{"formula": "amorphous InGaZnO4", "case": "In atom (with a share of the trapped electrons; neighbours O at 2.16, 2.35, 2.35 and 2.64 Å; nearest metal Ga at 3.28 Å; 3.98 Å from the defect) at interstitial H (charge -1; as a hydroxyl; nearest metals In at 2.4 Å, Zn at 2.5 Å, Ga at 2.6 Å, Zn at 2.9 Å and In at 3.0 Å)", "xc": "LAK ΔSCF on r2SCAN geometries", "remark": "not checked against measurements; a learned potential made the glass; the structure isn't a minimum in HSE06; it may ionize in a larger cell; metals trap two of the electrons, and in HSE06 such forms are almost never as stable as charge +1; without the cell's charged background, about 0.2 eV higher per unit of positive charge", "core-level In 3d binding-energy shift (relative to its element's mean in the defect-free film) [eV]": -0.74}